Computed values

Q: What does HSE06+D3(BJ) give for hexagonal ReMo3Se8 in No. 187?
A: The E_form is -0.60 eV atom⁻¹.

Q: What does SevenNet-l3i5 (machine-learned potential) give for orthorhombic La2Ag3Si in No. 25?
A: The E_form is -0.40 eV atom⁻¹.

Task: estimate the SevenNet-l3i5 (machine-learned potential) result for orthorhombic SrPbO2 in No. 26 (remark: doubtful: it includes the strain energy of another functional's geometry).
Answer: E_form -1.89 eV atom⁻¹

Q: What does GGA-PBEsol give for rhombohedral Pb8SSe3Te4 in No. 166?
A: The E_form is -0.45 eV atom⁻¹.

Q: What does LDA give for rhombohedral MgSn4Se5 in No. 166?
A: The E_form is -0.52 eV atom⁻¹.

Q: What does r²SCAN give for MgZnGeS4 in I-4?
A: The E_form is -0.92 eV atom⁻¹.

Q: What does LDA give for hexagonal PtMoTe4 in No. 187?
A: The E_form is -0.18 eV atom⁻¹.

Task: estimate the r2SCAN+rVV10 result for Cd2PbS3 in P63mc.
Answer: E_form -0.69 eV atom⁻¹

Q: What does r2SCAN+rVV10+SOC give for GeSc4STe6 in P-3m1?
A: The E_form is -1.24 eV atom⁻¹.

Q: What does MS2 give for rhombohedral ordered Cs0.5K0.5H in No. 160?
A: The E_form is -0.25 eV atom⁻¹.

Task: estimate the LDA result for tetragonal TiSi5Mo2Ru4 in No. 139.
Answer: E_form -0.58 eV atom⁻¹

Q: What does vdW-DF2 give for tetragonal Sc3S4 in No. 139?
A: The E_form is -2.16 eV atom⁻¹.

Q: What does RPA@r2SCAN give for ScAgZn2 in Fm-3m?
A: The E_form is -0.25 eV atom⁻¹.

Task: estimate the GGA-PBEsol result for tetragonal Rh2GaB2 in No. 139.
Answer: E_form -0.39 eV atom⁻¹

Task: estimate the r²SCAN result for trigonal CdHg2ZnS4 in No. 156.
Answer: E_form -0.54 eV atom⁻¹

Q: What does AM05 give for rhombohedral Tl2Ga2AlSb5 in No. 160 (remark: doubtful: it includes the strain energy of another functional's geometry)?
A: The E_form is 0.02 eV atom⁻¹.

Q: What does AM05 give for monoclinic NaLi2Ce3S6 in No. 12 (remark: doubtful: it includes the strain energy of another functional's geometry)?
A: The E_form is -1.63 eV atom⁻¹.

Task: estimate the PET-OMAD-S (machine-learned potential) result for orthorhombic MoPd3 in No. 25.
Answer: E_form -0.04 eV atom⁻¹

Task: estimate the GGA-PBEsol result for tetragonal MoTiAl2 in No. 123.
Answer: E_form -0.31 eV atom⁻¹

Q: What does r²SCAN give for Ru3Zr2Si in P-3m1?
A: The E_form is -0.74 eV atom⁻¹.

Q: What does mBEEF give for orthorhombic Sn3SiCGe3 in No. 38 (remark: doubtful: it includes the strain energy of another functional's geometry)?
A: The E_form is 0.51 eV atom⁻¹.

Task: estimate the SCAN+rVV10 result for rhombohedral MgNbI4 in No. 166 (remark: doubtful: it includes the strain energy of another functional's geometry).
Answer: E_form -0.87 eV atom⁻¹

Task: estimate the WC result for orthorhombic ordered PbSe0.5Te0.5 in No. 59 (remark: doubtful: it includes the strain energy of another functional's geometry).
Answer: E_form -0.44 eV atom⁻¹

Task: estimate the PET-OMAD-S (machine-learned potential) result for hexagonal Zr3Ti3Sn2Si in No. 189.
Answer: E_form -0.66 eV atom⁻¹